Computed values

| formula | space group | case | theory | remark | result |
|---|---|---|---|---|---|
| Ta2Sn | I4/mmm | - | DFT-r2SCAN | - | DOS within ~0.2 eV of E_F 0.389 states/eV per atom; ⟨v_F⟩ 5.454 10⁵ m/s; G_H 90.14 GPa; modulus of elasticity (Hill average) 231.2 GPa; C11 260.0 GPa; C12 145.6 GPa |
| RbKO6 | C2/m | - | SG4 | - | DOS within ~0.2 eV of E_F 1.636 states/eV per atom |
| HfPt2Sc2 | P-3m1 | - | HSEsol | - | DOS within ~0.2 eV of E_F 0.311 states/eV per atom |
| Ge2NiPd2Pt | P-4m2 | - | GAM | - | DOS within ~0.2 eV of E_F 0.201 states/eV per atom |
| Cr3Si | Pm-3n | -2% isotropic strain within the (111) plane | DFT-HSE06 | - | DOS within ~0.2 eV of E_F 0.488 states/eV per atom; ΔE vs. the undeformed cell 15.48 meV/atom; mean biaxial stress (tension positive) -11.67 GPa |
| BaGaPt | P4/nmm | - | DFT-r2SCAN | - | DOS within ~0.2 eV of E_F 0.657 states/eV per atom; directionally averaged bare plasma frequency 3.664 eV; ħω_p,ab 4.079 eV; c-axis unscreened plasma energy 2.644 eV; orientationally averaged ρλ figure of merit 19.15 10⁻¹⁶ Ω m²; basal-plane ρλ 16.40 10⁻¹⁶ Ω m² |
| HfNbSi2As2 | P4mm | - | WC | - | DOS within ~0.2 eV of E_F 0.260 states/eV per atom |
| ZrTiSe4 | P2/m | -3% uniaxial strain along [010], other dimensions held | rVV10 | - | DOS within ~0.2 eV of E_F 0.225 states/eV per atom; ΔE vs. the undeformed cell 7.454 meV/atom; σ_uniaxial (tensile > 0) -3.348 GPa |
| GaIn | Fd-3m | - | TPSS | - | DOS within ~0.2 eV of E_F 0.457 states/eV per atom |
| Cu3Ni | Pm-3m | at the lattice parameters of NiPt3 | DFT-r2SCAN | doubtful | DOS within ~0.2 eV of E_F 0.611 states/eV per atom; ⟨v_F⟩ 3.710 10⁵ m/s |
| AsIn4P3 | Pm-3m | +1% axial strain in the [110] direction | DFT-r2SCAN | - | DOS within ~0.2 eV of E_F 0.566 states/eV per atom; ΔE vs. the undeformed cell 0.599 meV/atom; σ_uniaxial (tensile > 0) 0.926 GPa |
| CSi3Sn2 | Imm2 | +0.75% isotropic strain within the (100) plane | SCAN | - | DOS within ~0.2 eV of E_F 0.138 states/eV per atom |